Computed values

full-Heusler MnPd2Ge was studied in r2SCAN+rVV10, where its volume equals 14.6 Å³/atom.